Calculated properties

[PET-OMAD-S (machine-learned potential)] SrPtSbAs (P-1): G_VRH = 21.50 GPa, Hill-averaged Young's modulus = 58.80 GPa, ω_max(Γ) of the simulation cell = 206.0 cm-1, ΔE relative to the Amm2 configuration = -3.818 meV/atom, ν_H = 0.368, polycrystalline longitudinal sound velocity = 3.514 km s⁻¹
[HSE06] BaCaHf2O6 (P4/mmm): calculated minimum vertical band gap = 5.274 eV
[r²SCAN] Nb3C (Cmcm): reflectance at 589 nm = 56.34 %, index of refraction at 589 nm = 3.800, extinction coefficient at 589 nm = 3.431, index of refraction at 193 nm = 1.793, extinction coefficient at 193 nm = 2.833
[r²SCAN] OsCl2F6 (R-3): spin polarization ratio near the Fermi energy = 99.93 %, largest local magnetic moment (spin contribution) = 1.803 μB
[HSE06] HgAlNO (Pmma): electron band mass = 0.57 m0
[PBEsol] CoNi (Pm-3m): volume = 11 Å3/atom
[v2-sregTM] TaMoIr2Co4 (Cmmm), under uniaxial strain of +1.5% in the [001] direction: electronic DOS in a window of about ±0.2 eV centered on the Fermi energy = 0.570 states/eV per atom, spin polarization ratio near the Fermi energy = 1.70 %, largest local magnetic moment (spin contribution) = 0.626 μB
[MVS] LuGaB2O6 (R-3): calculated minimum vertical band gap = 6.283 eV
[HSE12s] FeNi4Cu2 (C2/m) (remark: doubtful: it relaxed to a cell whose proportions differ from the given one's by over 8%): calculated energy band gap = 0.0 eV
[r²SCAN] In2ScAl2N5 (I-4m2): electron band mass = 0.24 m0
[PBEsol] CaLaMn4Ge4 (P4/mmm): lowest optical phonon frequency at Γ (imaginary shown as negative) = 90.14 cm-1
[HSE12s] Zr2WTi2C5 (R-3m), at 4 gigapascals: calculated energy band gap = 0.0 eV